DFT results

PET-OMat-S (machine-learned potential) predicts that ordered NaMnAs$_{0.5}$Sb$_{0.5}$ in P4mm (-1.2% uniaxial strain along [110]) (remark: doubtful: it relaxed to a cell whose proportions differ from the given one's by over 8%) has a volume of 20.2 Å3/atom. DFT-PBEsol gives BaPbZr$_{2}$O$_{6}$ (barium lead zirconium oxide) in Amm2 a volume of 14.5 Å3/atom. DFT-PBE gives K$_{5}$NiAs$_{2}$ (potassium nickel arsenide) in P6$_{3}$/mmc a volume of 34.0 Å3/atom. CHGNet 0.3.0 (machine-learned potential) gives GeSi$_{2}$N$_{4}$ in R3m a volume of 9.1 Å3/atom.